First-principles data

a single Ru adatom on the Cu_0.75Sn_0.25 top layer of Cu(111) was studied in transition-state theory on PBEsol with r2SCAN+rVV10's prefactor (remark: not checked against measurements; functionals disagree on its spin; the added element's arrangement is assumed; the prefactor is assumed, and may be tenfold off), where its site-exchange rate per path with a top-layer atom, 25 °C equals 3.3e-06 s⁻¹, its site-exchange rate per path with a top-layer atom, 100 °C equals 0.013 s⁻¹, its site-exchange rate per path with a top-layer atom, 250 °C equals 160 s⁻¹ and its site-exchange rate per path with a top-layer atom, 400 °C equals 29000 s⁻¹.